Computed values

compound & system & method & remark & change in adsorption energy from the clean surface (positive if weaker) [eV] \\
\hline
Si3H8 adsorbed on Si-terminated Mo3Si(110) precovered with 14.8 F per nm² & 1.35 nm² cell & optB88-vdW//rev-vdW-DF2 & the same calculation in rev-vdW-DF2 missed its lab check on clean surfaces; the surface itself rearranges; the layer rearranges into a lower form than its reference; it may split as it lands; may include a further rebuilding of the surface; it binds differently on the clean surface & 1.38 \\
adsorbed MoBr$_4$ on Mo(110) with preadsorbed Al at 14.3 atoms/nm² & surface cell area 1.12 nm² & r2SCAN+rVV10//rev-vdW-DF2 & the same calculation in rev-vdW-DF2 missed its lab check on clean surfaces; it may split as it lands; an adsorbed state may be short-lived; the clean surface was searched harder than the layer & 2.72 \\
CH$_3$CH$_2$O/Ir(111) precovered with hfac at a density of 1.9 nm⁻² & 1.61 nm² cell, hfac: hexafluoroacetylacetonate & r2SCAN+rVV10//rev-vdW-DF2 & the same calculation in rev-vdW-DF2 missed its lab check on clean surfaces; the clean surface's cell may differ in width & 0.06 \\
adsorbed Rh(CH$_2$CHCH$_2$)$_3$ on Rh(111) with preadsorbed I at 3.8 atoms/nm² & surface cell area 1.57 nm² & r2SCAN+rVV10//rev-vdW-DF2 & the same calculation in rev-vdW-DF2 missed its lab check on clean surfaces; it may split as it lands; the slab's lower magnetic state isn't used; it binds differently on the clean surface & 0.77 \\
Al(CH$_3$)$_2$ on Al/Sc-terminated Al$_3$Sc(111) with preadsorbed acac (2.5 nm⁻²) & 2.03 nm² cell, acac: acetylacetonate & RPBE//rev-vdW-DF2 & the same calculation in rev-vdW-DF2 missed its lab check on clean surfaces; the clean surface's cell may differ in width; it binds differently on the clean surface & -0.27 \\
SiHI$_2$ adsorbed on Si-terminated NbSi$_2$(10-12) precovered with 9.1 Cl per nm² & surface cell area 1.53 nm² & r2SCAN+rVV10//rev-vdW-DF2 & the same calculation in rev-vdW-DF2 missed its lab check on clean surfaces; the surface itself rearranges; the layer rearranges into a higher form than its reference, and a lower one may exist; an adsorbed state may be short-lived; the layer has a lower arrangement that the search missed; the search may have missed a lower arrangement of the layer; may include a further rebuilding of the surface & 1.16 \\
WO$_2$ on the Si-terminated tetragonal WSi$_2$(112) surface at an initial O coverage of 12.9 atoms/nm² & surface cell area 1.24 nm² & rev-vdW-DF2 & this method missed its lab check on clean surfaces; the surface itself rearranges; the layer rearranges into a higher form than its reference, and a lower one may exist; may include a further rebuilding of the surface; the clean surface was searched harder than the layer & 1.61 \\
HCOO adsorbed at Ru(0001) with 1.9 nm⁻² of pre-adsorbed chd & 1.59 nm² cell, chd: 1,3-cyclohexadiene & r2SCAN+rVV10//rev-vdW-DF2 & the same calculation in rev-vdW-DF2 missed its lab check on clean surfaces; the clean surface's cell may differ in width & -0.11 \\
SiH$_3$CH$_3$ adsorbed on the Si-precovered (13.7 nm⁻²), Co/Si-terminated (100) surface of CoSi & surface cell area 1.17 nm² & optB88-vdW//rev-vdW-DF2 & the same calculation in rev-vdW-DF2 missed its lab check on clean surfaces; it may split as it lands; it binds differently on the clean surface & 0.70 \\
Ni(tmeda)Cl2 adsorbed on Ni/Si-terminated NiSi(111) precovered with 2.6 N(CH3)2 per nm² & 1.54 nm² cell, tmeda: tetramethylethylenediamine & rev-vdW-DF2 & this method missed its lab check on clean surfaces; an adsorbed state may be short-lived; it may split as it lands; it binds differently on the clean surface & 1.36 \\
Al(CH3)2Cl adsorbed on Al/Ni-terminated NiAl(110) precovered with 1.2 iPr-dad per nm² & 1.64 nm² cell, iPr-dad: 1,4-diisopropyl-1,4-diazabutadiene & RPBE//rev-vdW-DF2 & the same calculation in rev-vdW-DF2 missed its lab check on clean surfaces; the clean surface's cell may differ in width & 0.39 \\
SiH3N(CH3)2 adsorbed on Si-terminated CoSi2(111) precovered with 6.3 CH2CHCH2 per nm² & 1.12 nm² cell & RPBE//rev-vdW-DF2 & the same calculation in rev-vdW-DF2 missed its lab check on clean surfaces; the surface itself rearranges; the search may have missed a lower arrangement of the layer; it binds differently on the clean surface & 0.14 \\
Ti(N(CH3)2)4 adsorbed on Si-terminated C54-TiSi2(111) precovered with 5.5 I per nm² & surface cell area 1.82 nm² & RPBE//rev-vdW-DF2 & the same calculation in rev-vdW-DF2 missed its lab check on clean surfaces; the clean surface was searched harder than the layer; it binds differently on the clean surface & 0.51 \\
Cl-precovered (9.6 nm⁻²), Al-terminated θ-CuAl$_2$(001) with adsorbed AlH(CH$_3$)$_2$ & surface cell area 1.46 nm² & RPBE//rev-vdW-DF2 & the same calculation in rev-vdW-DF2 missed its lab check on clean surfaces; the surface itself rearranges; the layer rearranges into a higher form than its reference, and a lower one may exist; the layer has a lower arrangement that the search missed; may include a further rebuilding of the surface; it binds differently on the clean surface & 0.60 \\
RhF6 adsorbed on Si-terminated MnP-type RhSi(011) (axes b < a < c) precovered with 7.6 CH3 per nm² & surface cell area 1.58 nm² & rev-vdW-DF2 & this method missed its lab check on clean surfaces; the layer rearranges into a higher form than its reference, and a lower one may exist; it may split as it lands; the search may have missed a lower arrangement of the layer & 1.50 \\
Ru(tmm)(CO)3 adsorbed on Al-terminated RuAl(100) precovered with 1.9 tmm per nm² & 1.61 nm² cell, tmm: trimethylenemethane & rev-vdW-DF2 & this method missed its lab check on clean surfaces; it binds differently on the clean surface & -0.05 \\